Computed values

Calculations on Mn₂Ta₂O₇ (space group C2/m, no. 12) with MVS (remark: not the ground state; doubtful) yield a hole effective mass (harmonic mean over directions) of 1.946 m₀. With GGA-PBEsol, we obtain for HfCr₂Al₅ (space group C2/m, no. 12) a density of electronic states g(E) within roughly 0.4 eV on either side of the Fermi level of 0.619 states/eV per atom. Calculations on a bismuth dopant on a tellurium site (next to 3 Cd and 1 Mg) in Mg₂Cd₂STe₃ (space group P1, no. 1) (1 out of 12) with LDA (remark: doubtful) yield a net spin magnetic moment per cell of 0.486 μB and a maximum atom-resolved spin moment of 0.253 μB. Calculations on a Ti₄CrAlN₂(112̄0) slab (space group P6̄m2, no. 187) (d_slab = 5.9 Å) with r²SCAN (remark: doubtful) yield a density of electronic states g(E) within roughly 0.2 eV on either side of the Fermi level of 0.513 states/eV per atom, a spin polarization around the Fermi energy of 5.92 % and a maximum atom-resolved spin moment of 3.547 μB. With HSE, we obtain for BaYTe₂H (space group P4/mmm, no. 123) an a-axis length of 5.972 Å, a lattice constant c of 4.358 Å, a crystal density of 5.154 g/cm³, an avg. NN distance rNN of 2.805 Å and an average bond length from Te to its 2 closest atoms of 2.986 Å. With BEEF-vdW, we obtain for NbWSe₄ (space group Pmma, no. 51) a density of electronic states g(E) within roughly 0.4 eV on either side of the Fermi level of 0.508 states/eV per atom. Calculations on neutral boron in an interstitial position in Sc₂HfIr₉ (space group P4/mmm, no. 123) (24-atom cell, μi = μi(pure element)) with HSE (remark: doubtful: it includes the strain energy of another functional's geometry) yield a ΔEf of -2.32 eV. With HSE06+D3(BJ), we obtain for an antimony dopant on a selenium site in BSeS (space group P1̄, no. 2) (1 out of 12) a substitution energy E_sub of 1.37 eV. Calculations on a DyAgTe₂(100) slab (space group P4̄2₁m, no. 113) (d_slab = 3.5 Å) with r²SCAN yield a CBM depth below vacuum of 5.24 eV. With r2SCAN+SOC, we obtain for a La₂Pd₆Sn(101̄1) slab (space group P3̄m1, no. 164) (d_slab = 7.7 Å) a surface energy γ of 1.11 J/m^2. Calculations on Hf3Si (space group I4/mmm) with SCAN+rVV10 yield a calculated band gap of 0.00 eV. Calculations on CsRbMgI4 (space group I4mm) with evGW@r2SCAN yield a calculated band gap of 5.49 eV. Calculations on the (11-20) surface of wurtzite MgS (space group P63mc) (6.0 Å film) with HSEsol yield a calculated min. direct gap of 4.226 eV. With PET-OMat-S (machine-learned potential), we obtain for AuCu₄ (space group I4/mmm, no. 139) a B0 of 140 GPa. Calculations on a RbMgMnCl₆(100) slab (space group C2, no. 5) (d_slab = 6.5 Å) with GGA-PBEsol yield a maximum atom-resolved spin moment of 3.453 μB. With HISS, we obtain for neutral hydrogen in an interstitial position in Sc₂Pt₉Zn (space group P4/mmm, no. 123) (periodic cell with 24 atoms) a density of electronic states g(E) within roughly 0.4 eV on either side of the Fermi level of 0.467 states/eV per atom. Calculations on the (11-20) surface of CdZn3S4 (space group R3m) (9.6 Å film) with r2SCAN+D3(BJ) yield a surface energy γ of 0.60 J/m^2. Calculations on a neutral vacancy on the rhodium sublattice in MgRh₂NiC (space group P4/mmm, no. 123) (periodic cell with 30 atoms) with optPBE-vdW (remark: doubtful: the average over energy may be far from the value at the Fermi level itself, and can even change the other way) yield a density of electronic states g(E) within roughly 0.4 eV on either side of the Fermi level of 0.419 states/eV per atom. With LDA, we obtain for the (010) surface of AgInTiS3 (space group Cmcm) (22.7 Å film) an electron work function of 4.66 eV. Calculations on a two-dimensional structure of TaPtS₂Se₂ (space group Cm, no. 8) (2-layer-thick film) with LDA (remark: doubtful) yield an electron work function of 5.01 eV. With PBEsol+D3(BJ), we obtain for a NaCl-type GaP(001) slab (d_slab = 12.7 Å) a density of electronic states g(E) within roughly 0.2 eV on either side of the Fermi level of 0.593 states/eV per atom. Calculations on NH₄At (space group P4̄3m, no. 215) with GGA-PBEsol yield a me* of 0.21 m₀. With HSE12, we obtain for a Fr₂NbSeBr₅(100) slab (space group I4mm, no. 107) (d_slab = 15.1 Å) a calculated band gap of 2.78 eV. Calculations on the (110) surface of TiNi4 (space group I4/m) (15.9 Å film) with r2SCAN+rVV10 yield a surface energy γ of 3.00 J/m^2. With vdW-DF3-opt2, we obtain for a phosphorus dopant on a tellurium site (site 4 of 8) in Hg₇ZnTe₈ (space group Pm, no. 6) (1 out of 16) (remark: doubtful: it includes the strain energy of another functional's geometry) a substitution energy E_sub of 0.83 eV. Calculations on a vanadium dopant on a hafnium site in HfFe₄Pt (space group F4̄3m, no. 216) (1 out of 4) with rMS-RPBEl (remark: doubtful: it includes the strain energy of another functional's geometry) yield a substitution energy E_sub of 1.00 eV. Calculations on neutral antisite indium on the arsenic sublattice (site 7 of 7) in In₇AlPAs₇ (space group Pmm2, no. 25) (periodic cell with 32 atoms) with GGA-PBEsol yield an average displacement of first-nearest-neighbor atoms away from the defect site of 0.138 Å and a maximum host-atom displacement of 0.173 Å. Calculations on FeCo₂NiPd (space group P1̄, no. 2) with GGA-PBEsol yield an average bond length from Pd to its 12 closest atoms of 2.566 Å. Calculations on NiCuAl₂ (space group Fm3̄m, no. 225) with SOGGA yield a density of electronic states g(E) within roughly 0.4 eV on either side of the Fermi level of 0.239 states/eV per atom. Calculations on In₅Sb₂PS₃ (space group Pmm2, no. 25) with sX-LDA yield a lowest photon energy hν with α ≥ 10 μm⁻¹ of 2.093 eV, a power reflection coefficient at 589 nm of 29.32 %, a n(589 nm) of 3.286, an optical extinction coefficient at a wavelength of 589 nm of 0.474, a n(193 nm) of 1.282 and an optical extinction coefficient at a wavelength of 193 nm of 2.033. With rev-vdW-DF2, we obtain for a palladium dopant on a copper site in RbCuTe₃ (space group C2/c, no. 15) (1 out of 6) (remark: doubtful: it includes the strain energy of another functional's geometry) a substitution energy E_sub of -0.30 eV. Calculations on In₂GaAs₂Sb (space group P3̄m1, no. 164) with HSE03 yield a density of electronic states g(E) within roughly 0.4 eV on either side of the Fermi level of 0.408 states/eV per atom.